{"formula": "LaPd2Ga4", "sg": "Pnma", "xc": "r2SCAN meta-GGA", "Ga 4s orbital occupancy per atom": 1.1, "occupied Ga 4s band center relative to the Fermi level [eV]": -6.51, "Ga 4p orbital occupancy per atom": 2.0, "occupied Ga 4p band center relative to the Fermi level [eV]": -3.34}
{"formula": "orthorhombic Nd₂La₂O₄Se₃", "sg": "No. 38", "xc": "r2SCAN meta-GGA", "average volume per atom [Å³ per atom]": 20.6}
{"formula": "Fe5RhIr6", "sg": "Cmmm", "xc": "r2SCAN meta-GGA", "plasma frequency ωp [eV]": 3.21, "√⟨v_F²⟩ [×10⁵ m/s]": 3.23, "product of electrical resistivity ρ and carrier mean free path λ [×10⁻¹⁶ Ω m²]": 16.9, "lowest plasma frequency ωp [eV]": 2.96, "largest principal value of ωp [eV]": 3.34, "ρ × λ (best axis) [×10⁻¹⁶ Ω m²]": 15.7}
{"formula": "monoclinic Ir₄Fe₃W₂", "sg": "No. 12", "xc": "r2SCAN meta-GGA", "plasma frequency ωp [eV]": 4.31, "√⟨v_F²⟩ [×10⁵ m/s]": 3.93, "product of electrical resistivity ρ and carrier mean free path λ [×10⁻¹⁶ Ω m²]": 11.5, "lowest plasma frequency ωp [eV]": 3.50, "largest principal value of ωp [eV]": 4.71, "ρ × λ (best axis) [×10⁻¹⁶ Ω m²]": 9.58}